1. short-circuited Ag(111)/Pca2_1-HfO₂(001)/Ag(111) heterostructure, thickness 8 cation planes, fcc-Ag strained in plane to the ferroelectric, atomically sharp interfaces, monodomain, polarization with respect to the cubic fluorite phase: PBEsol on r²SCAN+rVV10 geometries (remark: not checked against measurements) electric field across the film thickness (negative when opposing the polarisation) -2.2 MV/cm
2. ordered Hf₀.₅Zr₀.₅O₂ (Pc, monoclinic), N incorporated on the O sublattice adjacent to Ta incorporated on the Hf sublattice, polar orthorhombic phase, Hf and Zr in alternate (001) planes, charge 0, at a 4-fold site of O, C1 symmetry, atom: the defect's N, with 1 Ta, 2 Zr, 1 Hf and 4 O as neighbours: r2SCAN maximum eigenvalue of the atom's 3×3 on-site Hessian block (all other atoms frozen) 25.5 eV/Å², intermediate principal value of the onsite force-constant tensor Φii (all other atoms clamped) 19.3 eV/Å², self-force constant along the softest principal axis with the rest of the lattice frozen 13.8 eV/Å²
3. dissociative electron attachment to gas-phase Mo(CO)₂(N₂) producing Mo(CO)(N₂)⁻ and CO: r²SCAN-D4//ωB97X-D3(BJ) (remark: not checked against measurements; the double hybrid and the other functionals disagree; a ground state's spin is unsure) thermochemical threshold at 0 K 0.98 eV
4. perovskite modification of LaScO₃, film orientation (001), biaxial strain 0%, space group Pnma (No. 62), pseudocubic frame with a ≤ b, single domain, temperature 0 K, constant strain: PBEsol (remark: not checked against measurements) cross-plane relative permittivity εr from the D–E chord between ±1 MV/cm 31.2, out-of-plane polarization change ΔP⊥ under an applied field of 1 MV/cm 2.68 μC cm⁻², electrostatic energy density stored at 1 MV/cm along the film normal 1.34 J/cm³
5. HfCl₄/a-InGaZnO₄ with 6.9 surface OH groups per nm², intact molecule, surface coverage 0.86 nm^-2: RPA@PBEsol//r²SCAN+rVV10 (remark: not checked against measurements; one small patch, and a learned potential made the glass; the surface is metastable, as it has a lower form; a bond of the surface opens) adsorption energy, defined as E(adsorbate/surface) − E(surface) − E(free adsorbate) -2.63 eV
6. Hf₂Si₂O₅N₂ (amorphous), reaction Hf-N + NH3 → Hf-NH2 + H-N of one molecule with one Hf-N bond, post-reaction structure, single representative site, starting from Hf-N length 2.38 Å, attacked Hf coordination 4 O + 2 N, leaving N coordination 2 Si + 2 Hf, angles at N of 94, 96 and 141 deg to the bond: r²SCAN+rVV10 (remark: a learned potential made the glass; other bonds change too) Bader charge on the attacked Hf atom 2.61 e, net atomic charge of the leaving N from Bader analysis -2.11 e, net atomic charge of the molecule's N from Bader analysis -1.43 e, Bader charge on the transferred H atom 0.52 e
7. gaseous W(NtBu)2(NMe2)2, name: bis(tert-butylimido)bis(dimethylamido)tungsten (BTBMW): ωB97X-D3(BJ) zero-point energy correction 11.421 eV
8. polar orthorhombic ZrO₂ whose cation sites are 6.25% Al and 6.25% Ga, with 3.12% of the O sites vacant to compensate, fully relaxed, one Zr₂₈Al₂Ga₂O₆₂ special quasirandom structure (SQS), single-domain, x_1 along the long axis and x_3 along P, with P referenced to fluorite: r2SCAN (remark: not checked against measurements; the polar phase is strongly distorted) piezoelectric strain constant d33 -1.6 pm/V, piezoelectric strain constant d31 -1.2 pm/V, piezoelectric strain constant d32 -3.1 pm/V, piezoelectric strain constant d15 -3.1 pm/V, piezoelectric strain constant d24 12.8 pm/V, effective piezoelectric coefficient d33,f of a clamped film along c -3.09 pm/V
9. F-covered α-cristobalite SiO₂(101), 4.9 F per nm², ligand transfer F* + Zn(CH3)2 → CH3* + ZnF(CH3), which hands CH3 to a top Si atom (originally bonded to 3 O and 1 F), lateral cell area of 1.63 nm²: rev-vdW-DF2//r²SCAN+rVV10 (remark: not checked against measurements) adsorption energy of the unreacted molecule (negative = exothermic) -0.26 eV, net reaction energy including product desorption, relative to the separated reactants 0.15 eV, ΔE from separated reactants to adsorbed products, prior to desorption -0.21 eV, E_des of the gaseous product 0.36 eV
10. surface reaction CHCHCCH(ads) + O(ads) → CHCCHC(ads) + OH(ads) on Ru(101̄1): optB88-vdW//rev-vdW-DF2 (remark: not checked against measurements) ΔEr (each adsorbed species calculated separately) 0.34 eV
11. alpha-aluminum(III) oxide, Si incorporated on the Al sublattice adjacent to an O self-interstitial, ground-state structure at each charge state q: r2SCAN (remark: not checked against measurements) lowest principal value of the defect elastic dipole, q = -1, Fermi energy at the valence-band maximum (expansion positive) 0.4 eV, middle eigenvalue of the elastic dipole tensor, charge state -1, EF at the valence band maximum (positive for lattice expansion) 16.5 eV, largest eigenvalue of the defect force-dipole tensor at charge -1, with the Fermi level at the valence band edge (positive when the defect expands the lattice) 20.9 eV
12. vacant O site near the boundary between non-crystalline HfO₂ and non-crystalline InGaZnO₄, 0.0 Å into the amorphous HfO2 from interface 1, total charge +2, reaction: H in the O vacancy + H on a nearby anion → the vacancy + H2: HISS (remark: one path at one site in one model; may include a change elsewhere in the stack; not checked against measurements) Ea,fwd 1.69 eV
13. zinc telluride, interstitial Ni, Δμi = 0 for all elements, relative to the elemental phases: rev-vdW-DF2 with HSE06 band edges (remark: a lower state may be missing; not checked against measurements) formation energy for EF in the middle of the band gap 1.63 eV, energetically most favorable charge state, Fermi level halfway between VBM and CBM 0.00 e
14. rhodium monosilicide (Pnma, orthorhombic), off-stoichiometric, +0.2 at.% Si: RPBE + dilute-defect thermodynamics (remark: the same calculation in r2SCAN missed its lab check on diffusion in compounds; a lower path may exist) apparent activation energy for a-axis diffusion by the Rh vacancy mechanism at 300 °C, vacancy formation plus migration 3.00 eV, total effective activation energy Qa for diffusion parallel to the a axis by the Rh antisite/vacancy defect pair at 300 °C, sum of formation and migration terms 9.92 eV, total effective activation energy Qa for diffusion parallel to the a axis by the Si antisite/vacancy defect pair at 300 °C, sum of formation and migration terms 2.71 eV, Q2V,eff (∥ a, 300 °C), E_f,2V + Em,2V 4.51 eV, total effective diffusion barrier (formation + migration) for Rh_i along [100] at 300 °C 6.17 eV, total effective diffusion barrier (formation + migration) for Si_i along [100] at 300 °C 2.72 eV
15. SiGe (F-43m) with Al on 6.25% of the Ge sites (1.5×10²¹ cm⁻³), ordered alloy, periodic array of neutral dopants, at the undoped r2SCAN lattice, no spin-orbit coupling: r2SCAN (remark: not checked against measurements) dopant-induced VB edge shift (host-core reference) 0.161 eV, spectral weight PKm(k) of the valence band edge state 95 %, fraction of the valence band edge state on aluminum 3.5 %, doping-induced conduction band edge shift (aligned at the host cores) 0.088 eV, band-unfolding weight of the CBM state 98 %, Al character of the CBM 1.7 %
16. 4H-carborundum (P6₃mc, hexagonal), Ge incorporated on the C sublattice, 4H phase, 1×10²⁰ defects/cm³ on C h sites, +2 charge state, spin moment 2 μB each, excluding scattering by free carriers, isotropic average: r²SCAN + T-matrix and Boltzmann transport (remark: this method missed its lab check on dopants that give free carriers; the defect's scattering is probably a little low; leaves out scattering by the defect's spin or reorientation; rough, as its electronic state depends on the k-points; the force constants are rough; sensitive to a small gap between the defect's levels) 200 K lattice thermal conductivity 205 W/(m·K), 400 K lattice thermal conductivity 102 W/(m·K), 600 K lattice thermal conductivity 73.0 W/(m·K)